With r2SCAN ΔSCF on r2SCAN+rVV10 geometries, we obtain for a surface Ir atom (bonded to 9 Ir, and to C of the adsorbate; 1.1 Å below the adsorbate-free surface's top heavy atom) beside intact adsorbed CoCp(CO)2 on Ir(111), with a quarter layer of O in fcc hollows (2×2) (coverage 0.98 per nm²) (remark: its lab check passed, but had no case like this; partly dissociated, with a bond stretched by over 18%; at best metastable, as a reacted form is lower; a bond of the surface opens) an Ir 4f7/2 binding energy (referenced to the Fermi level, calibrated to one measured line) of 60.89 eV, a ΔBE(Ir 4f7/2) vs. the substrate peak of 0.08 eV, an initial-state Ir 4f7/2 chemical shift referenced to the substrate signal of -0.15 eV and a ΔBE_final(Ir 4f7/2) vs. substrate peak of 0.23 eV.